Relaxed structures from a DFT study of C on P's site next to P on In's site in InP (F-43m)

They can include metastable forms and reference structures, such as a clean host or a free molecule. Learned potentials proposed many of the starting structures, and made any amorphous part.

A periodic cell (CIn127P128, charge -1), relaxed in HSE06:
256
Lattice="-11.8044 11.8044 11.8044 11.8044 -11.8044 11.8044 11.8044 11.8044 -11.8044" pbc="T T T"
P 10.351 10.352 -7.417
In 5.906 5.907 -5.903
In 8.87 8.871 -5.938
In 14.746 8.855 -5.933
In 8.854 14.747 -5.933
P 7.375 4.428 -4.423
P 13.274 4.455 -4.45
P 4.427 7.376 -4.423
P 10.33 7.39 -4.445
P 7.389 10.332 -4.445
P 4.453 13.275 -4.45
In 11.81 2.968 -2.961
In 8.857 5.912 -2.96
In 14.759 5.906 -2.956
In 5.911 8.858 -2.96
In 11.805 8.857 -2.958
In 2.966 11.812 -2.962
In 8.856 11.806 -2.958
In 5.905 14.76 -2.956
In 17.722 2.937 -2.931
In 5.889 2.958 -2.946
In 2.957 5.891 -2.946
In 2.936 17.724 -2.931
P 7.379 1.481 -1.475
P 13.279 1.483 -1.476
P 4.402 4.403 -1.463
P 10.334 4.438 -1.478
P 16.233 4.428 -1.476
P 1.479 7.38 -1.475
P 7.372 7.374 -1.476
P 13.282 7.382 -1.477
P 4.437 10.335 -1.478
P 10.323 10.324 -1.476
P 1.482 13.28 -1.476
P 7.381 13.283 -1.477
P 4.427 16.234 -1.476
C 1.491 1.492 -1.293
In 2.85 2.851 -0.108
In 5.901 0.007 0.01
In 17.719 0.001 -0.003
In 8.858 2.954 -0.006
In 14.757 2.958 0.006
In 0.006 5.902 0.01
In 5.886 5.888 -0.005
In 11.808 5.91 0.006
In 8.848 8.85 0.005
In 2.953 8.859 -0.006
In 5.909 11.809 0.005
In 11.795 11.796 0.008
In 2.957 14.758 0.006
P 1.39 -1.217 1.269
P -1.218 1.391 1.269
P 4.41 1.501 1.439
P 1.499 4.412 1.439
P 7.38 -1.478 1.476
P 13.277 -1.487 1.487
P 10.332 1.474 1.472
P 16.232 1.475 1.474
P 7.383 4.431 1.469
P 13.285 4.44 1.487
P 4.43 7.384 1.469
P 10.334 7.385 1.485
P 1.473 10.333 1.472
P 7.384 10.335 1.485
P -1.489 13.278 1.487
P 4.439 13.286 1.487
P 1.474 16.233 1.474
In 20.787 0.012 2.801
In 0.011 20.788 2.801
In 17.723 -2.935 2.939
In 2.931 0.012 2.893
In 8.855 -0.003 2.949
In 14.758 0 2.95
In 0.011 2.932 2.893
In 17.725 2.946 2.943
In 5.888 2.955 2.925
In 11.807 2.951 2.949
In 2.954 5.889 2.925
In -0.005 8.856 2.949
In 2.95 11.808 2.949
In -0.001 14.759 2.95
In -2.936 17.724 2.939
In 2.945 17.727 2.943
In 11.808 -2.972 2.973
In 8.854 5.903 2.952
In 14.758 5.921 2.974
In 5.902 8.855 2.951
In 11.806 8.86 2.975
In -2.973 11.81 2.973
In 8.858 11.807 2.975
In 5.92 14.759 2.974
P 19.25 1.451 4.345
P 1.45 19.251 4.345
P 7.373 -4.426 4.427
P 4.406 -1.464 4.396
P 10.331 -1.479 4.432
P 16.234 -1.478 4.423
P 1.482 1.484 4.41
P 7.366 1.474 4.408
P 13.283 1.477 4.428
P -1.465 4.408 4.397
P 4.424 4.425 4.419
P 10.329 4.422 4.423
P 16.243 4.425 4.424
P -4.427 7.374 4.427
P 1.473 7.367 4.408
P 7.374 7.375 4.424
P -1.48 10.332 4.432
P 4.42 10.33 4.423
P 1.476 13.284 4.428
P -1.479 16.235 4.423
P 4.424 16.244 4.424
P 13.27 -4.459 4.468
P 13.288 7.403 4.465
P 10.333 10.334 4.455
P -4.461 13.272 4.468
P 7.402 13.289 4.465
In 5.91 -5.908 5.91
In 8.855 -2.959 5.906
In 14.759 -2.952 5.904
In 0.01 0.011 5.883
In 5.889 -0.006 5.883
In 11.806 0.002 5.904
In 17.748 0.009 5.854
In 2.947 2.948 5.893
In 8.844 2.944 5.89
In 14.764 2.954 5.904
In -5.909 5.911 5.91
In -0.007 5.89 5.883
In 5.897 5.898 5.897
In 11.8 5.9 5.906
In 2.942 8.845 5.89
In 8.844 8.845 5.913
In -2.96 8.856 5.906
In 0.001 11.807 5.904
In 5.898 11.802 5.906
In -2.954 14.76 5.904
In 2.953 14.765 5.904
In 0.007 17.749 5.854
In 11.812 -5.96 5.969
In -5.961 11.813 5.969
In 11.801 11.803 5.96
P 7.386 -7.384 7.393
P 4.421 -4.421 7.365
P 10.334 -4.432 7.389
P 1.474 -1.476 7.366
P 7.372 -1.476 7.371
P 13.284 -1.472 7.38
P -1.478 1.475 7.366
P 4.42 1.468 7.371
P 10.325 1.477 7.376
P -4.422 4.422 7.365
P 1.466 4.421 7.371
P 7.366 4.41 7.368
P 13.286 4.428 7.382
P -7.385 7.387 7.393
P -1.478 7.373 7.371
P 4.409 7.367 7.368
P 10.319 7.36 7.373
P -4.433 10.335 7.389
P 1.476 10.326 7.376
P 7.359 10.32 7.373
P -1.474 13.285 7.38
P 4.427 13.287 7.382
P 13.267 -7.459 7.477
P -7.46 13.269 7.477
In 2.948 -0.009 8.85
In 8.846 0.001 8.85
In -0.01 2.949 8.85
In 8.838 5.89 8.845
In 0 8.847 8.85
In 5.889 8.839 8.845
In 8.889 -5.935 8.866
In 5.908 -2.963 8.851
In 11.808 -2.948 8.86
In 5.892 2.941 8.851
In 11.803 2.955 8.855
In -2.964 5.909 8.851
In 2.94 5.893 8.851
In -5.936 8.89 8.866
In 11.705 8.879 8.905
In 8.878 11.707 8.905
In -2.949 11.809 8.86
In 2.953 11.805 8.855
In 11.954 -9.034 9.085
In -9.035 11.955 9.085
P 10.386 -7.411 10.333
P 7.393 -4.443 10.326
P 4.43 -1.482 10.329
P 10.322 -1.472 10.33
P 1.46 1.462 10.326
P 7.372 1.474 10.333
P -1.483 4.431 10.329
P 4.396 4.397 10.327
P 10.325 4.427 10.33
P 7.313 7.314 10.312
P -4.445 7.394 10.326
P 1.473 7.373 10.333
P 13.263 7.402 10.329
P -1.473 10.324 10.33
P 4.426 10.326 10.33
P -7.412 10.387 10.333
P 7.4 13.264 10.329
P 10.322 10.323 10.42
In 8.817 8.818 11.721
In 8.934 -8.909 11.801
In 5.924 -5.922 11.81
In 2.956 -2.955 11.812
In 8.846 -2.949 11.809
In 5.895 0 11.811
In 11.798 0.006 11.805
In 2.93 2.931 11.812
In -2.956 2.957 11.812
In 8.848 2.955 11.808
In -5.923 5.925 11.81
In -0.001 5.896 11.811
In 5.865 5.866 11.81
In 11.804 5.916 11.801
In -2.951 8.847 11.809
In 2.953 8.849 11.808
In -8.91 8.935 11.801
In 0.005 11.799 11.806
P 7.417 -7.415 13.261
P 4.439 -4.433 13.284
P 10.325 -4.424 13.28
P 1.476 -1.477 13.289
P 7.367 -1.475 13.292
P -1.479 1.478 13.289
P 4.419 1.472 13.293
P -4.434 4.44 13.284
P 1.471 4.42 13.293
P 7.372 4.425 13.292
P -7.417 7.419 13.261
P -1.477 7.368 13.292
P 4.423 7.374 13.292
P 10.319 7.398 13.253
P 7.397 10.32 13.253
In 8.852 -5.913 14.75
In -5.914 8.853 14.75
In 5.889 -2.945 14.778
In 2.941 0.003 14.777
In 0.001 2.942 14.777
In 5.898 2.949 14.772
In -2.946 5.89 14.778
In 2.948 5.899 14.772
P 7.38 7.382 16.224
P 4.408 -1.473 16.263
P 1.469 1.47 16.261
P -1.474 4.409 16.263
P 4.418 4.419 16.252
In 2.946 2.947 17.744
In 2.921 -2.899 17.787
In -2.9 2.922 17.787
P 1.454 -1.427 19.298
P -1.428 1.455 19.298
P 0.411 0.412 23.182

A periodic cell (CIn127P128, charge +1), relaxed in DD-r2SCAN (10.3% exact exchange):
256
Lattice="-11.784 11.784 11.784 11.784 -11.784 11.784 11.784 11.784 -11.784" pbc="T T T"
In 8.846 11.782 -8.836
P 13.257 7.363 -7.361
P 10.315 10.312 -7.366
In 11.785 5.894 -5.886
In 17.676 5.883 -5.875
In 8.831 8.847 -5.901
In 14.733 8.809 -5.862
In 8.815 14.736 -5.921
P 7.314 10.324 -4.472
P 7.359 4.433 -4.426
P 13.265 4.416 -4.413
P 19.131 4.401 -4.39
P 16.194 7.317 -4.371
P 10.302 7.371 -4.425
P 13.257 10.307 -4.417
P 4.418 13.257 -4.416
P 10.292 13.263 -4.439
In 5.89 2.953 -2.952
In 5.883 8.849 -2.958
In 8.813 11.787 -2.975
In 17.66 2.93 -2.895
In 11.813 2.952 -2.923
In 14.739 5.813 -2.867
In 8.838 5.895 -2.949
In 11.785 8.832 -2.947
In 2.954 11.793 -2.926
In 5.898 14.737 -2.939
P 7.363 1.474 -1.475
P 4.414 4.447 -1.501
P 10.314 4.419 -1.472
P 7.359 7.372 -1.487
P 13.265 7.36 -1.47
P 4.419 10.31 -1.465
P 10.294 10.311 -1.494
P 1.471 13.257 -1.465
P 7.366 13.258 -1.472
P 4.419 16.205 -1.472
P 13.314 1.486 -1.44
P 19.016 1.431 -1.341
P 16.16 4.287 -1.341
In 0.001 0.005 0.004
In 11.837 0.056 0.022
In 20.571 2.93 0.016
In 2.946 2.962 -0.015
In 8.831 2.953 -0.007
In 17.66 5.841 0.016
In 5.89 5.898 -0.007
In 11.813 5.869 -0.006
In 2.94 8.835 0.007
In 8.846 8.828 -0.004
In -0.003 11.778 0.007
In 5.896 11.784 0.009
In 11.773 11.782 -0.013
In 2.945 14.735 0.009
In 2.944 20.611 -0.013
In 17.42 0.092 0.256
In 14.822 2.69 0.256
P 7.357 -1.474 1.473
P 19.116 -1.415 1.461
P 4.413 1.479 1.468
P 10.308 1.473 1.473
P 22.09 1.475 1.471
P 19.016 4.287 1.515
P 1.473 4.422 1.469
P 7.363 4.421 1.472
P 13.314 4.387 1.461
P 10.331 7.347 1.467
P 4.42 7.364 1.474
P 16.205 7.361 1.471
P 1.457 10.296 1.481
P 7.374 10.303 1.473
P -1.474 13.259 1.474
P 4.424 13.263 1.479
P 10.31 13.256 1.471
P 1.464 16.212 1.473
P 4.417 19.148 1.471
P 13.505 -1.225 1.623
C 15.964 1.234 1.712
P 14.932 0.203 2.743
In 17.653 -2.892 2.89
In 8.817 0.009 2.937
In 17.42 2.691 2.854
In 0.001 2.943 2.941
In 11.837 2.924 2.89
In 5.883 2.951 2.946
In 2.944 5.892 2.946
In 8.866 5.868 2.943
In 14.727 5.9 2.948
In -0.03 8.809 2.942
In 5.904 8.827 2.948
In 11.783 8.843 2.944
In -2.947 11.783 2.946
In 2.941 11.78 2.945
In 8.837 11.784 2.948
In -0.011 14.743 2.948
In 5.907 14.746 2.945
In 2.946 17.676 2.948
In 0.005 20.621 2.944
In 5.885 -2.949 2.952
In 11.867 -2.863 2.981
In 2.946 -0.004 2.95
P 16.053 -1.225 4.171
P 13.505 1.323 4.171
P 7.366 -4.419 4.425
P 19.098 -4.366 4.406
P 4.411 -1.488 4.434
P 10.312 -1.458 4.404
P 1.477 1.479 4.423
P 7.357 1.473 4.42
P 19.116 1.486 4.361
P -1.479 4.416 4.411
P 4.419 4.428 4.427
P 10.363 4.368 4.406
P 16.215 4.387 4.361
P 7.386 7.349 4.419
P 1.469 7.363 4.418
P 13.257 7.37 4.418
P -1.476 10.307 4.418
P 4.425 10.307 4.415
P 10.308 10.312 4.423
P -4.41 13.258 4.427
P 1.468 13.263 4.415
P 7.367 13.261 4.419
P -1.49 16.224 4.419
P 4.423 16.206 4.419
In 14.695 -2.863 5.809
In 11.867 -0.035 5.809
In 17.653 0.056 5.838
In 14.785 2.924 5.838
In 11.78 -5.891 5.895
In 17.667 -5.88 5.881
In 8.838 -2.949 5.895
In 0.005 0.002 5.893
In 5.885 -0.006 5.895
In 8.85 2.937 5.881
In 2.944 2.959 5.903
In -0.006 5.893 5.891
In 5.896 5.9 5.902
In 11.793 5.886 5.883
In 17.681 5.869 5.863
In -2.945 8.832 5.891
In 2.948 8.838 5.887
In 8.839 8.84 5.898
In -5.88 11.782 5.903
In -0.001 11.786 5.887
In 5.888 11.789 5.891
In 11.754 11.788 5.922
In -2.938 14.735 5.902
In 2.95 14.727 5.89
In 8.828 14.73 5.909
P 16.187 -4.346 7.292
P 10.384 1.458 7.292
P 13.269 4.368 7.312
P 16.208 7.347 7.345
P 13.251 -7.363 7.365
P 10.307 -4.422 7.368
P 7.366 -1.479 7.365
P 13.272 -1.458 7.364
P 4.417 1.475 7.366
P -4.42 4.418 7.361
P 1.472 4.44 7.381
P 7.378 4.413 7.358
P -1.467 7.371 7.374
P 4.424 7.385 7.383
P 10.317 7.356 7.359
P -4.398 10.311 7.382
P 1.473 10.312 7.361
P 7.362 10.32 7.371
P 13.253 10.312 7.367
P 10.263 13.249 7.413
P -7.364 13.256 7.366
P -1.453 13.263 7.383
P 4.421 13.259 7.37
In 11.767 -8.838 8.848
In 8.828 -5.902 8.848
In 14.725 -5.853 8.799
In 5.892 -2.963 8.847
In 11.78 -2.949 8.837
In 2.946 -0.002 8.838
In 8.877 -0.004 8.799
In 5.899 2.945 8.832
In 11.795 2.937 8.826
In -0.011 2.95 8.83
In -2.944 5.895 8.837
In 8.84 5.893 8.835
In 14.732 5.868 8.809
In -5.888 8.828 8.83
In 0.009 8.847 8.844
In 11.777 8.839 8.837
In -8.84 11.784 8.838
In 2.943 11.782 8.83
In 2.948 5.921 8.862
In 5.897 8.867 8.861
In -2.918 11.787 8.862
In 8.759 11.794 8.917
P 13.257 -10.307 10.309
P 10.282 -7.383 10.329
P 7.347 -4.448 10.329
P 13.25 -4.419 10.309
P 4.423 -1.473 10.309
P 10.31 -1.479 10.309
P 1.464 1.473 10.302
P 7.392 1.469 10.283
P -1.466 4.433 10.317
P 4.419 4.418 10.309
P 10.318 4.413 10.297
P 13.256 7.349 10.29
P -4.406 7.372 10.317
P 7.364 7.369 10.312
P -7.365 10.303 10.302
P 10.305 10.32 10.314
P 4.431 10.369 10.344
P 1.485 7.418 10.362
P -1.421 10.324 10.362
In 11.767 -5.901 11.784
In 8.828 -2.963 11.784
In 2.951 -2.944 11.788
In 5.907 0.001 11.768
In 2.945 2.937 11.779
In 8.843 2.945 11.777
In -2.941 2.953 11.785
In -5.885 5.898 11.785
In 0.011 5.904 11.793
In 5.898 5.885 11.777
In 11.773 5.9 11.78
In -2.934 8.849 11.793
In 3.001 8.892 11.806
In 8.815 8.867 11.778
In -5.901 11.784 11.779
P 10.263 -4.466 13.266
P 1.468 -1.468 13.251
P 7.367 -1.473 13.253
P 4.424 1.468 13.252
P -4.392 4.447 13.261
P 1.471 4.411 13.257
P 7.366 4.418 13.256
P -1.4 7.438 13.272
P 4.418 7.362 13.257
P 10.292 7.385 13.251
P -10.307 10.307 13.251
In 8.759 -5.971 14.721
In 5.888 -2.944 14.725
In 2.941 0.001 14.734
In -0.003 2.939 14.736
In 5.896 2.937 14.73
In -2.907 5.931 14.734
In 2.954 5.872 14.721
In 8.813 5.921 14.727
P 7.362 -4.424 16.195
P 4.425 -1.468 16.207
P 1.457 1.465 16.218
P -1.474 4.421 16.209
P 4.419 4.411 16.204
P 1.488 7.366 16.188
In 2.948 -2.941 17.677
In 2.94 2.939 17.679

A periodic cell (CIn127P128, net moment 1 μB), relaxed in DD-r2SCAN (10.3% exact exchange):
256
Lattice="-11.784 11.784 11.784 11.784 -11.784 11.784 11.784 11.784 -11.784" pbc="T T T"
In 8.862 11.818 -8.852
P 10.36 10.318 -7.44
In 5.896 5.894 -5.893
In 8.88 8.85 -5.944
In 5.896 11.783 -5.896
P 7.358 4.416 -4.415
P 4.413 7.35 -4.412
P 10.316 7.376 -4.437
P 7.387 10.302 -4.445
P 4.421 13.257 -4.418
In 11.789 2.974 -2.973
In 8.842 5.898 -2.96
In 14.729 5.899 -2.964
In 5.904 8.833 -2.961
In 11.788 8.845 -2.956
In 8.84 11.781 -2.954
In 5.884 2.942 -2.937
In 17.689 2.938 -2.938
In 2.937 5.875 -2.934
In 2.948 11.782 -2.946
In 5.891 14.732 -2.941
In 2.953 17.69 -2.919
P 7.369 1.475 -1.472
P 13.252 1.487 -1.486
P 4.369 4.368 -1.454
P 10.311 4.425 -1.481
P 16.203 4.421 -1.482
P 7.351 7.345 -1.474
P 1.471 7.367 -1.471
P 13.257 7.367 -1.479
P 4.429 10.307 -1.481
P 10.307 10.306 -1.474
P 1.473 13.253 -1.47
P 7.367 13.255 -1.476
P 4.419 16.202 -1.462
P 19.166 1.472 -1.445
P 1.494 19.168 -1.428
In 11.788 0.006 -0.001
In 17.675 -0.005 0.008
In 2.905 2.873 0.037
In 8.842 2.95 0
In 14.729 2.949 -0.005
In 0.004 5.892 0.008
In 5.867 5.864 0
In 11.784 5.895 -0.004
In 2.951 8.84 -0.002
In 8.829 8.828 -0.004
In 5.895 11.782 -0.002
In 2.944 14.726 0.008
P -1.391 1.391 1.414
P 7.362 -1.476 1.476
P 13.254 -1.48 1.478
P 19.163 -1.461 1.478
P 4.388 1.414 1.479
P 10.314 1.477 1.476
P 16.2 1.475 1.473
P 1.46 4.404 1.478
P 7.346 4.4 1.478
P 13.255 4.421 1.471
P -1.475 7.368 1.473
P 4.419 7.363 1.475
P 10.303 7.358 1.473
P 1.48 10.314 1.478
P 7.366 10.308 1.474
P -1.478 13.253 1.476
P 4.425 13.253 1.478
P 1.476 16.205 1.476
P -1.414 19.18 1.479
In 2.708 -0.118 2.683
In 0.117 20.859 2.683
In 5.854 -2.939 2.936
In 17.683 -2.941 2.94
In 8.839 -0.005 2.942
In 14.728 -0.001 2.949
In -0.035 2.922 2.932
In 5.864 2.913 2.944
In 17.671 2.951 2.949
In -2.951 5.897 2.949
In 2.941 5.885 2.94
In 8.826 5.885 2.95
In 14.727 5.894 2.946
In 0 8.84 2.949
In 11.778 8.837 2.943
In 8.837 11.787 2.946
In 0.005 14.728 2.942
In -2.914 17.704 2.944
In 2.938 17.713 2.936
In 11.788 -2.963 2.962
In 11.784 2.953 2.954
In 5.896 8.836 2.953
In -2.953 11.784 2.954
In 2.963 11.78 2.962
In 5.89 14.738 2.952
P 4.3 -1.439 4.294
P 1.466 1.424 4.344
P 1.439 19.268 4.294
P 13.251 -4.45 4.448
P 7.346 -4.409 4.408
P 10.312 -1.479 4.421
P 16.202 -1.478 4.42
P 7.358 1.465 4.413
P 13.258 1.477 4.425
P 19.15 1.478 4.414
P -1.478 4.418 4.414
P 4.415 4.413 4.413
P 10.309 4.427 4.431
P 16.197 4.423 4.424
P -4.423 7.37 4.424
P 1.478 7.365 4.42
P 7.371 7.371 4.433
P 13.252 7.366 4.42
P -1.478 10.31 4.425
P 4.449 10.317 4.448
P 10.309 10.311 4.42
P -4.427 13.259 4.431
P 1.478 13.256 4.421
P 7.37 13.259 4.43
P -1.465 16.209 4.413
P 4.408 16.221 4.408
P -4.413 19.152 4.413
In 2.933 -2.933 5.843
In 5.817 -0.011 5.814
In 2.933 2.904 5.84
In 0.01 17.751 5.814
In 5.888 -5.889 5.888
In 11.784 -5.936 5.94
In 14.73 -2.956 5.896
In 8.827 -2.949 5.887
In -0.003 0.003 5.866
In 11.784 -0.002 5.892
In -2.95 2.949 5.892
In 8.83 2.943 5.892
In 14.726 2.954 5.904
In -5.893 5.893 5.896
In 0 5.887 5.888
In 5.89 5.887 5.891
In 11.782 5.905 5.912
In -2.955 8.841 5.904
In 2.955 8.838 5.896
In 8.844 8.847 5.913
In -5.905 11.785 5.912
In 0.002 11.784 5.892
In 5.936 11.783 5.94
In -2.943 14.738 5.892
In 2.949 14.741 5.887
P 4.403 -4.404 7.338
P 1.47 -1.47 7.348
P 7.321 -1.464 7.318
P 4.408 1.467 7.347
P 1.482 4.397 7.339
P 1.463 16.247 7.318
P 7.365 -7.365 7.368
P 13.235 -7.442 7.449
P 10.305 -4.424 7.369
P 13.258 -1.476 7.365
P -1.47 1.47 7.355
P 10.306 1.47 7.362
P -4.421 4.42 7.369
P 7.368 4.425 7.369
P 13.258 4.433 7.385
P -7.366 7.366 7.371
P -1.474 7.362 7.366
P 4.434 7.37 7.372
P 10.321 7.393 7.4
P -4.433 10.31 7.385
P 1.475 10.31 7.365
P 7.442 10.332 7.449
P -7.393 13.247 7.4
P -1.471 13.261 7.362
P 4.424 13.263 7.369
In 8.845 -5.905 8.846
In 5.885 -2.946 8.82
In 11.779 -2.945 8.838
In 2.939 -0.004 8.828
In 8.81 -0.006 8.811
In 0.002 2.943 8.83
In 5.886 2.942 8.824
In 11.782 2.941 8.84
In -2.948 5.892 8.843
In 2.951 5.879 8.823
In 8.842 5.9 8.847
In 0.001 8.835 8.838
In -2.941 11.786 8.84
In 2.945 11.788 8.838
In -5.907 8.83 8.865
In 5.908 8.847 8.85
In 11.827 8.841 8.878
In -8.842 11.74 8.878
In 11.768 -8.95 8.959
In 8.949 11.8 8.959
P 10.312 -7.382 10.339
P 7.362 -4.42 10.302
P 4.417 -1.474 10.305
P 10.296 -1.468 10.298
P 1.477 1.476 10.31
P 7.359 1.472 10.303
P -1.472 4.416 10.308
P 4.438 4.432 10.31
P 10.309 4.414 10.312
P -4.418 7.364 10.322
P 1.477 7.354 10.303
P 7.416 7.414 10.33
P -1.469 10.311 10.314
P 4.417 10.313 10.313
P -7.384 10.289 10.356
P 10.58 10.407 10.52
P -10.408 12.987 10.52
In 8.865 -8.866 11.83
In 5.892 -5.893 11.781
In 2.943 -2.943 11.781
In 8.834 -2.946 11.779
In -0.008 0.007 11.781
In 5.889 -0.001 11.78
In 11.778 -0.004 11.783
In 8.834 2.942 11.784
In -2.965 2.964 11.785
In 2.956 2.954 11.78
In -5.943 5.943 11.795
In 0.001 5.889 11.782
In 5.92 5.917 11.784
In 11.786 5.887 11.777
In -2.943 8.839 11.792
In 2.943 8.833 11.782
In 8.91 8.879 11.821
In -5.887 11.781 11.777
In -9.026 9.025 11.881
P -11.493 11.493 12.02
C -10.443 10.442 13.014
P -7.45 7.449 13.227
P 7.365 -7.366 13.262
P 4.417 -4.417 13.256
P 1.468 -1.468 13.256
P 7.363 -1.472 13.255
P -1.484 1.484 13.254
P 4.426 1.481 13.257
P -4.447 4.447 13.254
P 1.476 4.418 13.258
P 7.383 4.437 13.262
P -1.47 7.358 13.262
P 4.421 7.365 13.259
In 5.89 -2.944 14.73
In 2.947 0.005 14.727
In -0.003 2.947 14.73
In 5.899 2.957 14.734
In -2.954 5.893 14.736
In 2.947 5.888 14.737
P 4.418 -1.468 16.204
P 1.472 1.475 16.205
P -1.476 4.413 16.214
P 4.413 4.413 16.217
In 2.951 -2.951 17.671
In 0.011 -0.012 17.673
In -2.94 2.94 17.695
In 2.936 2.939 17.697
P 1.48 -1.481 19.149
P -1.453 1.452 19.168
